{"formula": "trigonal La-Cu-Zn-Sn compound La2Cu4ZnSn", "sg": "P-3m1", "xc": "DFT (r2SCAN)", "states at Fermi level with spin-orbit coupling [per eV per atom]": 0.66}
{"formula": "monoclinic silver manganese aluminum sulfide (Ag2Mn2AlS6)", "sg": "C2/m", "xc": "DFT (r2SCAN)", "elastic constant (C46) [GPa]": -1.4}
{"formula": "Sr8PdCu2", "sg": "C2/m", "xc": "r2SCAN+rVV10", "volume [Å³ per atom]": 42.8}
{"formula": "cubic barium bismuth protactinium oxide (Ba2BiPaO6)", "sg": "Fm-3m", "xc": "DFT (r2SCAN)", "volume [Å³ per atom]": 17.9}